Simulation summary

hexagonal La2O3 (P-3m1), Al on La's site next to Al on La's site, charge 0, Ci but nearly C2h symmetry, local vibrational mode: the highest of 7; RPBE at r2SCAN's lattice (remark: its lab check passed, but had no case like this); harmonic wavenumber: 707 cm-1
regular Si atom (as a self-trapping site) near the interface of HfO2/SiO2 on Si0.75Ge0.25(001) strained to Si, 2.4 Å into the amorphous SiO2 from interface 1, the upper (001) face of Si0.75Ge0.25 against SiO2, at a site bonded to 4 O, Fermi level at the VBM of Si0.75Ge0.25; hybrid DFT (HSE06) (remark: one site in one model; not checked against measurements); formation energy from the neutral site as built (charge 0): 0.00 eV
regular Si–O bond near the interface in a HfO₂/SiO₂/Si(110) stack, 1.0 Å into the amorphous SiO2 from interface 1, the upper (110) face of Si against SiO2, total charge 0, reaction: among the atoms of Si-O + H2, a step that breaks H-H and forms O-H and Si-H; RPBE + transition-state theory with a kT/h prefactor (remark: one path at one site in one model; a more direct path may be much lower; may include a change elsewhere in the stack; not checked against measurements); log10 of the zero-point-corrected reverse rate per second (at 125 °C): 9.3; log10 of the zero-point-corrected reverse rate per second (at 400 °C): 11.0
tungsten carbide (WC) (P6̄m2, #187), Fe_C, chemical potentials bounded by the elemental phases or spontaneous vacancy formation, competing compounds not considered; RPBE on r2SCAN geometries (remark: not checked against measurements); solution energy (W-rich, Fe from bulk Fe): 5.89 eV; solution energy (C-rich, Fe from bulk Fe): 6.30 eV
the reaction Al(CH3)Cl* → AlCl* + CH3* on Al/Cu-terminated θ-CuAl2(101); harmonic transition-state theory on rev-vdW-DF2 (remark: this method missed its lab check on barriers); log10 of the forward rate constant in s⁻¹ (200 °C): 5.0; log10 of the forward rate constant in s⁻¹ (300 °C): 6.2; log10 of the forward rate constant in s⁻¹ (400 °C): 7.0; log10 of the backward rate constant in s⁻¹ (300 °C, per site at unit coverages): 7.0
a shorted capacitor of polar (Pca21) Hf0.5Zr0.5O2 (001) between Ta-ended TaN(111) electrodes, 8 cation planes thick, ordered alloy, rock-salt TaN strained to fit the film, abrupt single-domain model, polarization counted from cubic fluorite, with 1/2 N added for each outermost cation at its top interface, polarized toward the top interface; LDA on r2SCAN+rVV10 geometries (remark: not checked against measurements; an electrode reconstructed; the film became distorted at an interface); out-of-plane electric field in the film (negative if it opposes the polarization): -0.8 MV/cm
ruthenium monosilicide (RuSi) (Pm3̄m, #221), fully relaxed (110)[11̄1] shear deformation; RPBE (remark: past the first instability in r2SCAN); true shear stress (at 14% shear strain): 14.6 GPa; true shear stress (at 17.5% shear strain): 16.0 GPa; true shear stress (at 21% shear strain): 16.2 GPa; true shear stress (at 22.8% shear strain): 15.9 GPa; true shear stress (at 24.5% shear strain): 15.5 GPa
2×1-reconstructed clean Ge(001), reaction Si2Cl6(g) → Si2Cl5* + Cl* (dissociative adsorption; the two halves go to facing atoms of two dimer rows) at whichever two nearby dimer atoms give the lowest path (bare Ge and bare Ge), periodic surface cell, 2.56 nm²; transition-state theory on HSE06-D3(BJ)//r2SCAN+rVV10 (remark: r2SCAN+rVV10 missed its lab check on barriers); log10 of the rate of crossing the barrier in s⁻¹ (from the gas at 1 Torr, per free site, 500 °C): 4.4; log10 of the rate constant of crossing the barrier in s⁻¹ (from the start of the path, 300 °C): 10.8; log10 of the rate constant of crossing the barrier in s⁻¹ (from the start of the path, 400 °C): 11.0; log10 of the rate constant of crossing the barrier in s⁻¹ (from the start of the path, 500 °C): 11.2
6-cation-layer unsupported (010) slab of polar Pmn2_1 HfO₂, hkl in the 3.4 × 5.1 × 3.8 Å cell setting, 1 H₂O/26 Å² adsorbed on each face; r2SCAN+rVV10 (remark: not checked against measurements); energy relative to the bulk monoclinic (P21/c) phase and free H2O at 0 K: 257.9 meV per cation; energy of the crystal that it was cut from relative to the bulk monoclinic (P21/c) phase: 109.9 meV per cation
TS2 for cleavage of the Ti–O bond of the TiO₂ model cluster Ti(OH)₂F-OTi(OH)₃ by HF in water, 3 further explicit waters, etchant at 1 mol/L, a path on which the metal first binds the new group; at this point: Ti-O breaks; B3LYP-D4/C-PCM; Ti-O distance (bond to the leaving group): 2.886 Å; magnitude of the imaginary frequency: 52 cm-1
HfZrO4 (Cmmm), interstitial Ag; r2SCAN with HSE06 band edges (remark: a lower state may be missing; less sure for a partly filled d or f shell; the carriers may be the host's own; the host's gap may be too narrow); transition level above valence band (+3/+2): 1.15 eV; transition level below conduction band (+3/+2): 4.15 eV; transition level above valence band (+2/+1): 1.63 eV; transition level below conduction band (+2/+1): 3.67 eV; transition level above valence band (+1/-1): 4.46 eV; transition level below conduction band (+1/-1): 0.84 eV
pristine Co(0001) slab, band of the symmetric Co-N stretch of NH bonded to C and two Co (mixed with the motion of the slab's own bonds; one mode per cell) at the reacting site after the step aniline → NHPh* + H* (aniline dissociates at a bond to H), supercell cross-section 0.8 nm²; r2SCAN+rVV10 (remark: not checked against measurements; the product may have lower forms); infrared intensity (per cell, field normal to the surface): 0.9 km/mol
amorphous GeSe, reaction Ge-Se + HCl → Ge-Cl + H-Se of one molecule with one Ge-Se bond, at one 2.43 Å bond picked as typical, with the attacked Ge bonded to 2 Se and 1 Ge, and the leaving Se to 2 Ge at an angle of 104° to the bond; r2SCAN+rVV10 (remark: not checked against measurements; a learned potential made the glass); energy of the molecule beside the bond before it reacts (relative to the free gas and the empty glass): 0.28 eV
α-cristobalite SiO₂(101) with 4.9 Q³ silanols/nm², O atom (in C5H5FeO3; bonded to O and C; one of 2 alike) of the adsorbed product of the step O-Fe(C5H5)* + O3 → O-Fe(C5H5O3)* (earlier: FeCp2 binds at O-H and loses Cp as CpH), at a coverage of 0.61/nm²; r2SCAN+rVV10 (remark: the product may have lower forms); bond length O-O: 1.44 Å; bond length O-C: 1.44 Å; height above the adsorbate-free surface's top heavy atom: 2.2 Å
alpha-alumina, Ni_Al, charge -1, spin 1, about C3 symmetry, nucleus: O with 3 Al at 1.81 to 1.92 Å and 1 Ni at 1.98 Å, 1.98 Å from the atom with the most spin, mean of 6 alike; hybrid DFT (HSE06); net p spin on the atom (in its PAW sphere): 0.037 electrons
reaction Al(N(CH3)2)3Cl* → Al(N(CH3)2)2Cl* + N(CH3)2* on Al/Cu-terminated η2-CuAl(001) (axes b < c < a); harmonic transition-state theory on optB88-vdW//rev-vdW-DF2 (remark: the same calculation in rev-vdW-DF2 missed its lab check on barriers; DFT didn't follow the whole path); log10 of the forward rate constant in s⁻¹ (200 °C): 5.0; log10 of the forward rate constant in s⁻¹ (300 °C): 6.5; log10 of the forward rate constant in s⁻¹ (400 °C): 7.5; log10 of the backward rate constant in s⁻¹ (300 °C, per site at unit coverages): 2.7